Simulation summary

When PtTe2 (P-3m1) is measured, the density is 9.8 g/cm³ (CdI2 type, single crystal, slightly Pt-deficient, trace S, hydrostatic weighing). When moncheite (PtTe2) is calculated with DFT (PBE), the crystallographic density D_x is 9.58 g cm⁻³, the signed distance to the hull of all other phases (positive above) is -75 meV atom⁻¹, the cohesive energy (E_coh) is 3.85 eV atom⁻¹ and the DOS at the Fermi level is 0.44 per eV per atom.
We ran DFT (PBE) on GaPt5Sb2 [Pbam, No. 55] (NM calculation) and found that its crystallographic density D_x is 14.67 g cm⁻³, its cohesive energy (E_coh) is 4.74 eV atom⁻¹ and its DOS at the Fermi level is 0.37 per eV per atom.
When As2Mn2Sr3Te2 [R-3m, No. 166] is calculated with r2SCAN meta-GGA, the crystallographic density D_x is 4.89 g cm⁻³ and the cohesive energy (E_coh) is 3.84 eV atom⁻¹.
When Fe2S [Pnma, No. 62] is calculated with r²SCAN+rVV10, the crystallographic density D_x is 6.28 g cm⁻³, the signed distance to the hull of all other phases (positive above) is 281 meV atom⁻¹, the cohesive energy (E_coh) is 4.38 eV atom⁻¹ and the DOS at the Fermi level is 0.38 per eV per atom.
We ran r2SCAN meta-GGA on Na3TaTe4 [P-43m, No. 215] and found that its crystallographic density D_x is 2.93 g cm⁻³, its signed distance to the hull of all other phases (positive above) is 41 meV atom⁻¹ and its cohesive energy (E_coh) is 3.29 eV atom⁻¹.
As measured, NaO3V (Pnma) has a density of 2.877 g/cm³ (β, metamunirite, synthetic, specific gravity). We ran r2SCAN meta-GGA on beta-NaO3V [Pnma, No. 62] and found that its crystallographic density D_x is 2.95 g cm⁻³, its signed distance to the hull of all other phases (positive above) is 10 meV atom⁻¹ and its cohesive energy (E_coh) is 5.35 eV atom⁻¹.
When Ca2PF [R-3m] is calculated with r2SCAN meta-GGA, the crystallographic density D_x is 2.59 g cm⁻³, the signed distance to the hull of all other phases (positive above) is 214 meV atom⁻¹ and the cohesive energy (E_coh) is 4.32 eV atom⁻¹.
When Cr2MnN [C2221, No. 20] is calculated with r2SCAN meta-GGA, the crystallographic density D_x is 6.14 g cm⁻³, the signed distance to the hull of all other phases (positive above) is 137 meV atom⁻¹, the cohesive energy (E_coh) is 4.04 eV atom⁻¹ and the DOS at the Fermi level is 0.65 per eV per atom.
We ran r2SCAN meta-GGA on HoN2Zr [R-3m, No. 166] and found that its crystallographic density D_x is 9.08 g cm⁻³, its signed distance to the hull of all other phases (positive above) is -9 meV atom⁻¹ and its DOS at the Fermi level is 0.23 per eV per atom.
When Ca2NiOsO6 [P21/c] is calculated with r²SCAN+U, the crystallographic density D_x is 6.22 g cm⁻³, the signed distance to the hull of all other phases (positive above) is -30 meV atom⁻¹ and the DOS at the Fermi level is 0.24 per eV per atom.
When Co7Hf2 [Fmmm, No. 69] is calculated with r2SCAN meta-GGA, the crystallographic density D_x is 11.06 g cm⁻³, the signed distance to the hull of all other phases (positive above) is 23 meV atom⁻¹, the cohesive energy (E_coh) is 5.29 eV atom⁻¹ and the DOS at the Fermi level is 0.93 per eV per atom.
We ran r²SCAN+rVV10 on AuCsTe3U [Cmcm, No. 63] and found that its crystallographic density D_x is 7.49 g cm⁻³, its signed distance to the hull of all other phases (positive above) is -48 meV atom⁻¹ and its cohesive energy (E_coh) is 3.98 eV atom⁻¹.
We ran DFT (PBE) on BaKS4V [P21/m, No. 11] and found that its crystallographic density D_x is 2.84 g cm⁻³, its signed distance to the hull of all other phases (positive above) is -53 meV atom⁻¹ and its cohesive energy (E_coh) is 4.32 eV atom⁻¹.
We ran r2SCAN meta-GGA on Br6Cu2Ti [C2/m, No. 12] and found that its crystallographic density D_x is 4.26 g cm⁻³ and its cohesive energy (E_coh) is 3.17 eV atom⁻¹.
When GaMnP2 [I-42d, No. 122] is calculated with r2SCAN meta-GGA, the crystallographic density D_x is 3.78 g cm⁻³, the signed distance to the hull of all other phases (positive above) is 212 meV atom⁻¹, the cohesive energy (E_coh) is 3.54 eV atom⁻¹ and the DOS at the Fermi level is 0.21 per eV per atom.
When GeHInRa [P3m1, No. 156] is calculated with r2SCAN meta-GGA, the crystallographic density D_x is 6.75 g cm⁻³ and the cohesive energy (E_coh) is 3.02 eV atom⁻¹.